With DFT (r2SCAN), we obtain for O vacancy with 2 added F atoms near the amorphous Hf₀.₅Zr₀.₅O₂/amorphous SiO₂ interface (1.2 angstroms inside the Hf₀.₅Zr₀.₅O₂ (amorphous) from interface 1) (remark: one site in one model; shallow levels aren't counted; includes a wider rearrangement of the stack) a stable charge across the gap of amorphous Hf0.5Zr0.5O2 of 0.00 e.